DFT results

Within r2SCAN, NiPS(100) surface (P2₁3) (terminated by PS over 2 Ni) is found to have a surface energy σ of 0.53 J m⁻².

Within r2SCAN, the (10-14) surface of PtAgB (R-3m) (ending in B over Pt) is found to have a surface energy σ of 1.22 J m⁻².

Within r2SCAN, SrAu₂Sn₂(001) surface (P4/nmm) (terminated by half a layer of Au over Sn) is found to have a surface energy σ of 0.85 J m⁻².

The (111) facet of Sr(SCN)₂ (strontium thiocyanate) (C2/c) (terminated by S over C) was studied in r2SCAN, where its surface energy σ equals 0.22 J m⁻².

Within r2SCAN+U, the (111) surface of FeF3 (Pm-3m) (ending in half a plane of F over Fe) is found to have a surface energy σ of 0.86 J m⁻².

Within r2SCAN, YAu(001) surface (Cmcm) (terminated by YAu over YAu) is found to have a surface energy σ of 1.27 J m⁻².

Within r2SCAN, MgTe₂O₅(110) surface (Pbcn) (terminated by O over Mg) is found to have a surface energy σ of 0.59 J m⁻².

Within r2SCAN, Sc₂S(100) surface (P4/nmm) (terminated by Sc₂S over Sc₂S) is found to have a surface energy σ of 1.24 J m⁻².

Within r2SCAN, LiInNb₃Cl₉(001) surface (P1̄) (terminated by Cl over In and Cl) is found to have a surface energy σ of 0.14 J m⁻².

pyrochlore yttrium dititanate(110) surface (terminated by half a layer of YTi over 2 O) was studied in r2SCAN, where its surface energy σ equals 1.09 J m⁻².

Ca₅Ag₂Ga(110) surface (I4/mcm) (terminated by half a layer of Ca₄Ag₂ over Ag) was studied in r2SCAN, where its surface energy σ equals 0.78 J m⁻².

BiCuSF₂(001) surface (Cmcm) (terminated by half a layer of Cu over F) was studied in r2SCAN, where its surface energy σ equals 0.45 J m⁻².

Within r2SCAN+rVV10, ordered Hg₀.₂₅Zn₀.₇₅Te(010) surface (Pmn2₁) (terminated by Zn₂Te₂ over Te) is found to have a surface energy σ of 0.37 J m⁻².

Within r2SCAN, Ca₂Rh₃O₈(311̄) surface (C2/m) (terminated by 2 O over Rh) is found to have a surface energy σ of 1.10 J m⁻².

The (101) surface of SrBr2·H2O (Pnma) (ending in H over Br, O and H) was studied in r2SCAN, where its surface energy σ equals 0.25 J m⁻².

Within r2SCAN, the (130) surface of Sc3PN (Cmcm) (ending in P over Sc) is found to have a surface energy σ of 1.14 J m⁻².